Calculated properties

According to SevenNet-l3i5 (machine-learned potential), SnGa (space group No. 44) (biaxially strained by +2% in the (001) plane) (remark: doubtful: it relaxed to a cell whose proportions differ from the given one's by over 8%) has an energy relative to the unstrained cell of 3.193 meV/atom and a mean in-plane stress, positive in tension of 1.084 GPa.

According to LDA, orthorhombic TiBaO3 (+3% (001) biaxial strain, out-of-plane dimension fixed) has an energy relative to the unstrained cell of 26.05 meV/atom and a mean in-plane stress, positive in tension of 10.55 GPa.

According to GFN1-xTB (tight binding), Ti2CN (space group No. 166) (+4.5% axial strain in the [1-100] direction) has an energy relative to the unstrained cell of 18.25 meV/atom and a uniaxial stress, positive in tension of 12.79 GPa.

According to CHGNet 0.3.0 (machine-learned potential), NbWTi2O8 (space group Cm) (+0.5% biaxial strain in the (001) plane) has an energy relative to the unstrained cell of 0.392 meV/atom and a mean in-plane stress, positive in tension of 0.984 GPa.

At the PBE level, Zr2LaRbO6 (space group No. 38) (biaxially strained by +0.8% in the (001) plane) shows an energy relative to the unstrained cell of 1.561 meV/atom and a mean in-plane stress, positive in tension of 2.320 GPa.

According to MACE-MPA-0 (machine-learned potential), ordered Hf0.25Ti0.75O2 (space group No. 3) (-2% axial strain in the [001] direction) has an energy relative to the unstrained cell of 3.267 meV/atom and a uniaxial stress, positive in tension of -4.706 GPa.

At the PBE level, rock-salt YN (space group No. 225) (-1.6% axial strain in the [110] direction) shows an energy relative to the unstrained cell of 3.770 meV/atom and a uniaxial stress, positive in tension of -4.903 GPa.

According to PET-OMat-S (machine-learned potential), Mo3W4 (space group No. 12) (+0.75% axial strain in the [001] direction) has an energy relative to the unstrained cell of 0.963 meV/atom and a uniaxial stress, positive in tension of 2.555 GPa.